Computed values

crystal & case & functional & remark & result \\
\hline
bare rutile SnO2(110) & ordered monolayer of the alcohol C12H26O (R-OH → RO* + H*, R = dodecyl, H* on a surface anion), 4.66 molecules per nm², 2 per cell & rev-vdW-DF2 & sensitive to the slab's thickness; protons moved, so the layer isn't quite the equation's product & number of gauche bonds in the tails 0 per cell; mean number of bonds to the surface 1 per molecule; mean bond length from the molecule's O to the surface's Sn 2.24 Å \\
a-Ga-Zn-O (cation ratio Ga:Zn = 2:1) & O atom (bonded to 3 Ga; 2.71 Å from the defect) at an O vacancy holding one H (charge +1; as H on metal; the missing O was bonded to 2 Ga and 1 Zn; nearest metals Ga at 2.1 Å, Zn at 2.4 Å, Ga at 2.5 Å, Ga at 2.6 Å and Zn at 3.2 Å) & DFT-r2SCAN & not checked against measurements; a learned potential made the glass; without the cell's charged background, about 0.2 eV higher per unit of positive charge; with the core hole its sign may differ & initial-state O 1s binding-energy shift (relative to its element's mean in the defect-free film) -0.01 eV; initial-state O 1s binding-energy shift (relative to the same atom without the defect) -0.09 eV \\
2H-stacked MoTe2 (P63/mmc) in which oxygen substitutes for 2.08% of the tellurium atoms (impurity density 5.4×10²⁰ cm⁻³) & bulk layered material, ordered neutral dopants, lattice constants fixed at pristine r2SCAN+rVV10 values, SOC neglected & r2SCAN on r2SCAN+rVV10 geometries & not checked against measurements & number of free carriers per dopant in the host's bands 0.00 \\
zinc-blende boron nitride & C(N)-C(N) associate, charge +1, spin 1/2, about C2v symmetry, nucleus: B with 4 N at 1.56 to 1.57 Å, 2.82 Å from the atom with the most spin & DFT-HSE06 & in a test radical the isotropic part was over 25% off the all-electron value & isotropic ¹¹B hyperfine coupling a -3.34 MHz; axial ¹¹B hyperfine coupling b (A∥ = a + 2b) -0.42 MHz \\